Calculated properties

We ran HSE06 hybrid DFT on the C–Ge complex (C<sub>N</sub>–Ge<sub>Al</sub>) in wurtzite AlN (space group P6<sub>3</sub>mc) (charge +1, spin 1/2, about Cs symmetry, nucleus: Ge with 3 N at 1.88 to 1.89 Å and 1 C at 1.89 Å, part of the defect, 1.89 Å from the atom with the most spin) (remark: the isotropic part lacks core polarization) and found that its ⁷³Ge hyperfine principal value A<sub>1</sub> (ordered by increasing magnitude) is 15.9 MHz, its ⁷³Ge A-tensor principal component (second largest in magnitude) is 16.1 MHz and its largest-magnitude principal value of the ⁷³Ge hyperfine tensor is 17.1 MHz.

We ran HSE06 hybrid DFT on the As–Si complex (As<sub>Ge</sub>–Si<sub>Ge</sub>) in rutile GeO<sub>2</sub> (charge 0, spin 1/2, about C2v symmetry, nucleus: Ge with 6 O at 1.87 to 1.92 Å, 2.93 Å from the atom with the most spin) (remark: this charge is never the stable one; the isotropic part lacks core polarization) and found that its ⁷³Ge hyperfine principal value A<sub>1</sub> (ordered by increasing magnitude) is -21.5 MHz, its ⁷³Ge A-tensor principal component (second largest in magnitude) is -21.6 MHz and its largest-magnitude principal value of the ⁷³Ge hyperfine tensor is -21.7 MHz.

When the Bi–S complex (Bi<sub>Ge</sub>–S<sub>Ge</sub>) in diamond-cubic Ge (at the measured lattice, charge 0, spin 1/2, about Cs symmetry, nucleus: Ge with 3 Ge at 2.44 to 2.47 Å and 1 S at 2.67 Å, with the most spin) is calculated with HSE06 hybrid DFT (remark: this charge is never the stable one; sensitive to the k-mesh; the isotropic part lacks core polarization), the ⁷³Ge hyperfine principal value A<sub>1</sub> (ordered by increasing magnitude) is -210 MHz, the ⁷³Ge A-tensor principal component (second largest in magnitude) is -212 MHz and the largest-magnitude principal value of the ⁷³Ge hyperfine tensor is -257 MHz.